crystal & symmetry & method & result \\
\hline
Na$_{2}$ScPuS$_{4}$ & P2/m & r2SCAN & Bader volume averaged over Na sites 9.3 Å^3; Bader volume averaged over Sc sites 10.5 Å^3; Bader volume averaged over Pu sites 19.9 Å^3; Bader volume averaged over S sites 31.8 Å^3 \\
Na$_{2}$ZnSi & Cmcm & r2SCAN & Bader volume averaged over Na sites 10.8 Å^3; Bader volume averaged over Zn sites 26.4 Å^3; Bader volume averaged over Si sites 42.3 Å^3 \\
YMg$_{5}$Ir & Cmcm & r2SCAN & Bader volume averaged over Y sites 17.8 Å^3; Bader volume averaged over Mg sites 16.6 Å^3; Bader volume averaged over Ir sites 51.3 Å^3 \\
C5H6O3 & P212121 & r²SCAN+rVV10 & Bader volume averaged over C sites 7.1 Å^3; Bader volume averaged over H sites 5.8 Å^3; Bader volume averaged over O sites 16.4 Å^3 \\
Y$_{3}$AsO$_{6}$ & Cmc2$_{1}$ & r2SCAN & Bader volume averaged over Y sites 12.8 Å^3; Bader volume averaged over As sites 15.4 Å^3; Bader volume averaged over O sites 14.6 Å^3 \\
Cs$_{2}$RbIrCl$_{6}$ & Fm$\bar{3}$m & r²SCAN+rVV10 & Bader volume averaged over Cs sites 40.2 Å^3; Bader volume averaged over Rb sites 24.5 Å^3; Bader volume averaged over Ir sites 14.7 Å^3; Bader volume averaged over Cl sites 31.5 Å^3 \\
BaMnIrO6 & P312 & r²SCAN+U & Bader volume averaged over Ba sites 25.7 Å^3; Bader volume averaged over Mn sites 6.7 Å^3; Bader volume averaged over Ir sites 10.9 Å^3; Bader volume averaged over O sites 14.4 Å^3 \\
Rh$_{3}$PdSn$_{2}$ & Cmmm & r2SCAN & Bader volume averaged over Rh sites 16.5 Å^3; Bader volume averaged over Pd sites 15.6 Å^3; Bader volume averaged over Sn sites 15.0 Å^3 \\
Ba(ClO$_{3}$)$_{2}$·H$_{2}$O & C2/c & r2SCAN & Bader volume averaged over Ba sites 23.8 Å^3; Bader volume averaged over H sites 2.1 Å^3; Bader volume averaged over Cl sites 12.0 Å^3; Bader volume averaged over O sites 15.9 Å^3 \\
RaPb$_{5}$Br$_{12}$ & C2/m & r²SCAN+rVV10 & Bader volume averaged over Ra sites 32.5 Å^3; Bader volume averaged over Pb sites 25.8 Å^3; Bader volume averaged over Br sites 40.2 Å^3 \\
La3Co4Si4 & Immm & r2SCAN & Bader volume averaged over La sites 20.9 Å^3; Bader volume averaged over Co sites 16.0 Å^3; Bader volume averaged over Si sites 18.7 Å^3 \\
TiCo$_{4}$Ge$_{6}$ & I$\bar{4}$2m & r2SCAN & Bader volume averaged over Ti sites 11.2 Å^3; Bader volume averaged over Co sites 12.3 Å^3; Bader volume averaged over Ge sites 16.2 Å^3 \\
ScMgCu$_{10}$ & Pmmm & r2SCAN & Bader volume averaged over Sc sites 11.7 Å^3; Bader volume averaged over Mg sites 6.7 Å^3; Bader volume averaged over Cu sites 14.5 Å^3 \\
TlAcTe$_{2}$ & R$\bar{3}$m & r²SCAN+rVV10 & Bader volume averaged over Tl sites 33.5 Å^3; Bader volume averaged over Ac sites 27.8 Å^3; Bader volume averaged over Te sites 48.8 Å^3 \\
BaMg$_{2}$As$_{2}$ & I4/mmm & r²SCAN+rVV10 & Bader volume averaged over Ba sites 29.1 Å^3; Bader volume averaged over Mg sites 6.5 Å^3; Bader volume averaged over As sites 42.8 Å^3 \\
PdAs$_{3}$ & Im$\bar{3}$ & r2SCAN & Bader volume averaged over Pd sites 18.1 Å^3; Bader volume averaged over As sites 21.0 Å^3 \\
NaAs$_{4}$O$_{6}$Br & Pnma & r²SCAN+rVV10 & Bader volume averaged over Na sites 8.6 Å^3; Bader volume averaged over As sites 16.5 Å^3; Bader volume averaged over O sites 14.6 Å^3; Bader volume averaged over Br sites 33.5 Å^3 \\
BaAg4As3 & P4/mmm & r2SCAN & Bader volume averaged over Ba sites 25.8 Å^3; Bader volume averaged over Ag sites 20.5 Å^3; Bader volume averaged over As sites 23.4 Å^3 \\
Y4GeTe3 & Cmmm & r²SCAN+rVV10 & Bader volume averaged over Y sites 16.9 Å^3; Bader volume averaged over Ge sites 36.1 Å^3; Bader volume averaged over Te sites 40.7 Å^3 \\
TaNi5Cu2 & I4/mmm & r2SCAN & Bader volume averaged over Ta sites 12.2 Å^3; Bader volume averaged over Ni sites 11.4 Å^3; Bader volume averaged over Cu sites 11.1 Å^3 \\
Co2Si3 & P-3m1 & r2SCAN & Bader volume averaged over Co sites 11.9 Å^3; Bader volume averaged over Si sites 11.3 Å^3 \\
ZrNiCu$_{4}$ & F$\bar{4}$3m & r2SCAN & Bader volume averaged over Zr sites 13.4 Å^3; Bader volume averaged over Ni sites 14.5 Å^3; Bader volume averaged over Cu sites 12.5 Å^3 \\
Tl$_{3}$Tb$_{2}$HoSe$_{6}$ & C2/m & r²SCAN+rVV10 & Bader volume averaged over Tl sites 30.4 Å^3; Bader volume averaged over Tb sites 17.0 Å^3; Bader volume averaged over Ho sites 16.1 Å^3; Bader volume averaged over Se sites 33.4 Å^3 \\
CePdIn4 & Cmcm & r2SCAN & Bader volume averaged over Ce sites 23.8 Å^3; Bader volume averaged over Pd sites 21.9 Å^3; Bader volume averaged over In sites 24.3 Å^3 \\
Sn$_{6}$AsSe$_{3}$S$_{2}$ & C2/m & r²SCAN+rVV10 & Bader volume averaged over Sn sites 22.6 Å^3; Bader volume averaged over As sites 27.2 Å^3; Bader volume averaged over Se sites 29.1 Å^3; Bader volume averaged over S sites 26.3 Å^3 \\
SrMn$_{3}$Ge$_{2}$ & P6$_{3}$/mmc & r2SCAN & Bader volume averaged over Sr sites 20.3 Å^3; Bader volume averaged over Mn sites 15.0 Å^3; Bader volume averaged over Ge sites 27.4 Å^3 \\
Mg$_{14}$ZnAl & Amm2 & r2SCAN & Bader volume averaged over Mg sites 14.0 Å^3; Bader volume averaged over Zn sites 45.7 Å^3; Bader volume averaged over Al sites 50.5 Å^3 \\
Tl$_{2}$AgBrCl$_{2}$ & Cmcm & r²SCAN+rVV10 & Bader volume averaged over Tl sites 33.5 Å^3; Bader volume averaged over Ag sites 23.0 Å^3; Bader volume averaged over Br sites 35.8 Å^3; Bader volume averaged over Cl sites 30.4 Å^3 \\
La$_{8}$Cu$_{2}$Al & C2/m & r2SCAN & Bader volume averaged over La sites 29.9 Å^3; Bader volume averaged over Cu sites 28.8 Å^3; Bader volume averaged over Al sites 36.8 Å^3 \\
LaGaAl & Pnma & r2SCAN & Bader volume averaged over La sites 24.4 Å^3; Bader volume averaged over Ga sites 27.9 Å^3; Bader volume averaged over Al sites 18.2 Å^3 \\
Tl3NpTi2Te6 & C2/m & r²SCAN+rVV10 & Bader volume averaged over Tl sites 31.1 Å^3; Bader volume averaged over Np sites 23.5 Å^3; Bader volume averaged over Ti sites 12.6 Å^3; Bader volume averaged over Te sites 39.0 Å^3 \\
CaYNi$_{4}$Sn$_{2}$ & P$\bar{6}$m2 & r2SCAN & Bader volume averaged over Ca sites 14.2 Å^3; Bader volume averaged over Y sites 15.5 Å^3; Bader volume averaged over Ni sites 17.6 Å^3; Bader volume averaged over Sn sites 24.1 Å^3 \\